Simulation summary

ThNi₂ (Fd3̄m) was studied in r²SCAN+rVV10, where its density of electronic states g(E) within roughly 0.2 eV on either side of the Fermi level equals 0.982 states/eV per atom.

Within DFT (LDA), Zn₄SSe₃ (Pmm2) is found to have a density of electronic states g(E) within roughly 0.2 eV on either side of the Fermi level of 0.182 states/eV per atom.

TaRuCN (P4/mmm) was studied in r²SCAN+rVV10, where its density of electronic states g(E) within roughly 0.2 eV on either side of the Fermi level equals 0.657 states/eV per atom and its average vF equals 3.891 10⁵ m/s.

NbMoS₄ (P6̄m2) (uniaxial strain ∥ [11̄00]: -1%) was studied in GFN1-xTB (tight binding), where its density of electronic states g(E) within roughly 0.2 eV on either side of the Fermi level equals 0.735 states/eV per atom, its energy relative to the unstrained structure equals 0.554 meV per atom and its applied uniaxial stress (σ > 0 for tension) equals -1.192 GPa.

Within PBE+D3(BJ), TaMoS3Se (P3m1) (+2% biaxial strain in the (0001) plane) is found to have a density of electronic states g(E) within roughly 0.2 eV on either side of the Fermi level of 0.423 states/eV per atom, an energy relative to the unstrained structure of 11.03 meV per atom and a half-trace of the in-plane stress tensor (compression negative) of 4.762 GPa.

Ba2SnRuO6 (Fm-3m) was studied in DFT (r2SCAN), where its density of electronic states g(E) within roughly 0.2 eV on either side of the Fermi level equals 0.472 states/eV per atom, its spin polarisation of the electronic states near the Fermi level equals -93.51 % and its largest local magnetic moment (spin contribution) equals 1.146 μ_B.

Within LAK, Nb₂WMo₂ (R3̄m) (-3% biaxial strain in (0001), no Poisson relaxation) is found to have a density of electronic states g(E) within roughly 0.2 eV on either side of the Fermi level of 0.469 states/eV per atom.

Within optB86b-vdW, Zn2PbSn (Pm) (+1% biaxial strain in the (001) plane) is found to have a density of electronic states g(E) within roughly 0.2 eV on either side of the Fermi level of 0.395 states/eV per atom, an average vF of 11.19 10⁵ m/s, an energy relative to the unstrained structure of 1.110 meV per atom and a half-trace of the in-plane stress tensor (compression negative) of 0.767 GPa.